Computed values

Within HSE06 on r²SCAN+rVV10 geometries, a substrate-free TiO2 film (tetragonal rutile, P42/mnm) with (110) orientation and 4 layers of cations (2×1 surface cell, 38 Å², top and bottom faces each with 1 substitutions of 2 Cl for one O) (remark: not checked against measurements; these methods wrongly put other TiO2 phases below rutile) is found to have an energy referenced to the bulk rutile-type (P42/mnm) phase and free HCl and H2O molecules at 0 K of 75.8 meV per cation.